## LaY3HfZr3O14 (space group R-3m, #166)
HSE06 results
theoretical band gap: 4.8 eV